Computed values

formula; space group; method; result; measured
Tl2Se; P-3m1; DFT-r2SCAN; "density 8.113 g/cm³; mean distance to the nearest neighbour 3.051 Å; lattice constant a 4.453 Å; lattice constant c 5.812 Å; mean distance from the Tl site to its 6 nearest neighbours 3.329 Å"; Tl2Se (tetragonal, P4/n): density 9.05 g/cm³
LaIrIn3; I4mm; DFT-PBEsol; "density 9.397 g/cm³; mean distance to the nearest neighbour 2.796 Å; lattice constant a 4.328 Å; lattice constant c 12.74 Å; mean distance from the In site to its first shell of neighbours 2.882 Å"; -
Al4 As4 Bi1 In1; #160; DFT-r2SCAN; "density 4.734 g/cm³; mean distance to the nearest neighbour 2.503 Å; lattice constant a 4.166 Å; lattice constant c 51.20 Å; mean distance from the Bi site to its 4 nearest neighbours 2.664 Å"; -
Nb2Ti2CN3; Pm; DFT-r2SCAN; "density 6.630 g/cm³; mean distance to the nearest neighbour 2.178 Å; lattice constant a 5.548 Å; lattice constant b 2.960 Å; lattice constant c 5.809 Å; β of the conventional cell 118.2 °"; -
InGa2P3; Cmc21; DFT-r2SCAN; "density 4.375 g/cm³; mean distance to the nearest neighbour 2.389 Å; lattice constant a 3.939 Å; lattice constant b 20.56 Å; lattice constant c 6.508 Å; mean distance from the P site to its 4 nearest neighbours 2.428 Å"; -
ZrHf2S2Se4; C2/m; r²SCAN+rVV10; "density 6.240 g/cm³; mean distance to the nearest neighbour 2.615 Å; lattice constant a 13.88 Å; lattice constant b 3.723 Å; lattice constant c 8.855 Å; β of the conventional cell 105.6 °"; -
Cs1 S1 Sb1 Te1; #160; DFT-r2SCAN; "density 5.012 g/cm³; mean distance to the nearest neighbour 3.055 Å; lattice constant a 4.314 Å; lattice constant c 25.55 Å; mean distance from the Sb site to its 6 nearest neighbours 2.960 Å"; -
Be1 Pb3 S4; #121; DFT-HSE06; "density 5.467 g/cm³; mean distance to the nearest neighbour 2.419 Å; lattice constant a 6.197 Å; lattice constant c 12.00 Å; mean distance from the Pb site to its 4 nearest neighbours 2.863 Å"; -
H1 Rb3 Te1; #221; DFT-r2SCAN; "density 3.625 g/cm³; mean distance to the nearest neighbour 3.036 Å; lattice constant a 5.608 Å; mean distance from the Rb site to its 2 nearest neighbours 2.804 Å"; -
Al6 As2 P3 Sb1; #8; DFT-r2SCAN; "density 3.217 g/cm³; mean distance to the nearest neighbour 2.414 Å; lattice constant a 14.85 Å; lattice constant b 3.991 Å; lattice constant c 9.534 Å; β of the conventional cell 105.8 °"; -
C1 Cl1 O2 Si1; #12; DFT-r2SCAN; "density 1.756 g/cm³; mean distance to the nearest neighbour 1.562 Å; lattice constant a 6.113 Å; lattice constant b 7.021 Å; lattice constant c 9.585 Å; β of the conventional cell 98.58 °"; -
Cd2 Cu1; #139; DFT-r2SCAN; "density 9.142 g/cm³; mean distance to the nearest neighbour 2.738 Å; lattice constant a 3.063 Å; lattice constant c 11.17 Å; mean distance from the Cd site to its 12 nearest neighbours 2.971 Å"; -
C1 Ge1 Si8; #160; DFT-r2SCAN; "density 2.787 g/cm³; mean distance to the nearest neighbour 2.225 Å; lattice constant a 3.728 Å; lattice constant c 45.93 Å; mean distance from the Ge site to its 4 nearest neighbours 2.343 Å"; -
BaCaZn2In2; P-3m1; DFT-r2SCAN; "density 5.446 g/cm³; mean distance to the nearest neighbour 2.996 Å; lattice constant a 4.799 Å; lattice constant c 8.222 Å; mean distance from the In site to its 3 nearest neighbours 2.772 Å"; -
S2 Se3 Sn4 Sr1; #71; DFT-r2SCAN; "density 5.303 g/cm³; mean distance to the nearest neighbour 2.962 Å; lattice constant a 4.235 Å; lattice constant b 6.013 Å; lattice constant c 21.24 Å; mean distance from Se to its 6 nearest neighbours 3.013 Å"; -
Ag1 Bi1 F6 Li2; #146; DFT-r2SCAN; "density 6.241 g/cm³; mean distance to the nearest neighbour 2.033 Å; lattice constant a 5.519 Å; lattice constant c 13.46 Å; mean distance from the F site to its 4 nearest neighbours 2.202 Å"; -